hydroxyl-covered anatase TiO$_2$(001) with a terminal OH density of 4.7 × 10¹⁴ cm⁻², C atom (bonded to 2 O and C) of intact adsorbed EtCOOH, at a coverage of 0.78/nm² by r2SCAN ΔSCF on r2SCAN+rVV10 geometries (remark: not checked against measurements; the real surface's full reconstruction is left out) → initial-state part of the C 1s shift (relative to C bonded to 2 O and C in gaseous EtCOOH) 1.46 eV
single Co adatom on 3%-biaxially-tensile-strained monolayer WSe$_2$ by r2SCAN+rVV10 → shortest distance to an Se atom at the transition state of the lowest-barrier hop 2.38 Å, height above the topmost atom of the clean surface at the saddle point of the lowest-barrier hop 1.59 Å, QTAIM (Bader) charge at the saddle point of the lowest-barrier hop 0.34 e, abs(m$_s$) of the adatom from Hirshfeld partitioning, saddle point of the lowest-barrier hop 2.45 μB
BaF$_2$(111) slab, reaction Ba(HCOO)* + F* + HCOOH(g) → Ba(HCOO)2* + HF(g) at a top Ba atom (originally bonded to 7 F), 1.48 nm² supercell by RPBE//r2SCAN+rVV10 (remark: not checked against measurements) → reaction energy ΔE for taking up the ligand 0.45 eV
aqueous Si-N bond scission in Si(NH$_2$)F$_2$-NHSiH$_3$ (a cluster representing silicon nitride) by H$_3$PO$_4$ in the presence of H$_3$O⁺, 3 extra explicit H2O, [preassociated etchant] = 1 M, associative mechanism by ωB97M-V/SMD//B3LYP-D4 (remark: this method missed its lab check; the change with temperature is unreliable; probably overstates the barrier, as another protonated group would leave first; ωB97M-V's Si-N barriers are far below those from measured etch rates) → activation free energy at 80 °C (largest rise from the reactants or any earlier minimum) 53.7 kJ mol⁻¹, log10 of the pseudo-first-order Eyring rate constant per bond in s⁻¹ at 80 °C and 1 mol/L preassociated etchant 4.9, activation free energy at 160 °C (largest rise from the reactants or any earlier minimum) 55.2 kJ mol⁻¹, log10 of the pseudo-first-order Eyring rate constant per bond in s⁻¹ at 160 °C and 1 mol/L preassociated etchant 6.3